Within r²SCAN, InAsO4·H2O (P-1, #2) is found to have an electronic permittivity by r2SCAN of 3.12.
LiNa3Si2O6 (P2_1, #4) was studied in r2SCAN+rVV10, where its volume equals 11.9 Å³/atom.
Within our DFT code (PBE), the Cu(111)-supported Cu3Ga overlayer (applied strain −1%, 150 °C, 10000 Pa) (remark: counted from water less hydrogen) is found to have an energy of adsorbed O of 1.20 eV.
The (10-11) surface of HgSb2O6 (P-31m) was studied in band alignment in G0W0 (on r2SCAN's bands), where its ionisation energy by G0W0 at the most stable face equals 8.93 eV and its electron affinity by G0W0 equals 6.36 eV.
GdSBr (R-3m, #166) was studied in r2SCAN+rVV10, where its volume equals 28.5 Å³/atom.
Within r2SCAN+rVV10, the (110) face of SnPtAc (I4_1md, #109) is found to have a surface energy of 1.06 J/m2.
BaAl3 (P-1) (no spin) was studied in r²SCAN, where its formation energy equals -0.25 eV/atom.
α-potassium bifluoride was studied in HSE06, where its calculated band gap equals 9.53 eV.
Within r²SCAN, La2Ni3 (Cmce) is found to have a density of 7.95 g/cm³, an energy above competing phases of 3 meV/atom, a cohesive energy of 4.63 eV/atom and a states at Fermi level of 0.84 per eV per atom.
CaAuAs (P63/mmc) was studied in GGA-PBE, where its formation energy equals -0.88 eV/atom.
LiEuF3 (Pm-3m) was studied in r²SCAN, where its net magnetic moment equals 1.40 μB/atom.
Si: silicon with 1 C added and 3 Si removed, in charge state −2, structure 71d514 was studied in our DFT code (PBEsol), where its energy from the start equals 0.12 eV.
20 µm of 2H-C, doped to 4e15 cm⁻³ was studied in Golden-rule ionisation rates on PBE orbitals with energies corrected to HSE06, where its holes' ionisation threshold equals 7.91 eV.
Within r2SCAN+rVV10, calcium stannate (CaSnO3) (R3c, #161) is found to have a mean electron effective mass of 0.40 m_e.
cobalt phosphosulfide (CoPS) (P2_13, #198) was studied in r²SCAN, where its formation energy equals -0.59 eV/atom.
Within VASP (PBE, half hole), the H–Si(CH2)–Si–F dimer structure subjected to +0.5% applied strain is found to have a Si 2p shift of the right atom of 0.99 eV.